| compound | system | method | remark | piezoelectric constant e33 [C/m²] | piezoelectric constant e31 [C/m²] | piezoelectric constant e15 [C/m²] | piezoelectric stress constant e31,f of a clamped thin film [C/m²] |
|---|---|---|---|---|---|---|---|
| Y-doped wurtzite AlN with Y on 8.33% of cation sites | 0 GPa, Al44Y4N48 quasirandom supercell, single configuration, one polar domain | r2SCAN+rVV10 | not checked against measurements | 1.71 | -0.66 | -0.34 | -1.27 |
| wurtzite AlN with Ca on 16.7% of the cation sites and Hf on 16.7% of the cation sites | stress-free, one quasi-random Al32Ca8Hf8N48 cell, single domain | r2SCAN | not checked against measurements | 1.61 | -0.73 | -0.30 | -1.54 |
| wurtzite AlN with Hf on 6.25% of the cation sites and compensating vacancies on 2.08% of the cation sites | (0001) film at -2% biaxial strain, one quasi-random Al44Hf3N48 cell, single domain | LDA | not checked against measurements | 1.41 | -0.72 | -0.52 | -1.17 |
| wurtzite GaN with Y on 33.3% of the cation sites | stress-free, one quasi-random Ga32Y16N48 cell, single domain | HSE06 | not checked against measurements | 1.85 | -0.66 | -0.34 | -1.66 |